Calculated properties

When interstitial O in YCoW2O8 in P2 is calculated with r2SCAN+U, the volume that one added O atom takes up is 4.2 Å³, the change of the cell's net moment with one O atom added is 0.00 μB and the size of the change of volume on adding one O atom is 4.19 Å³. We ran r2SCAN on O at an interstitial site in IrSi$_{64}$ in No. 166 and found that its volume that one added O atom takes up is 11.1 Å³ and its change of the cell's net moment with one O atom added is 0.00 μB. We ran r2SCAN on interstitial O in PtO in No. 131 and found that its volume that one added O atom takes up is 12.8 Å³ and its change of the cell's net moment with one O atom added is 0.00 μB. We ran r2SCAN on interstitial O in Sr4Bi6O19 in I23 and found that its volume that one added O atom takes up is 5.5 Å³ and its change of the cell's net moment with one O atom added is 1 μB. We ran r2SCAN on O at an interstitial site in Pd$_7$B$_3$ in No. 186 and found that its volume that one added O atom takes up is 15.5 Å³ and its change of the cell's net moment with one O atom added is 0.00 μB. When interstitial O in FeO in No. 15 is calculated with r2SCAN+U, the volume that one added O atom takes up is 12.7 Å³, the change of the cell's net moment with one O atom added is 2 μB and the size of the change of volume on adding one O atom is 12.71 Å³. When O at an interstitial site in IrB in No. 187 is calculated with r2SCAN, the volume that one added O atom takes up is 15.4 Å³ and the change of the cell's net moment with one O atom added is 0.00 μB. When O at an interstitial site in Ti$_7$SiN$_8$ in No. 225 is calculated with r2SCAN, the volume that one added O atom takes up is 13.9 Å³ and the change of the cell's net moment with one O atom added is 0.00 μB.